DFT results

formula  symmetry  case  method  calculated band gap E$_{g}$ [eV]
Pt$_{2}$Se$_{3}$Te  P2$_{1}$/m, no. 11  2D form, N = 3 layers  r2SCAN+D3(BJ)  0.00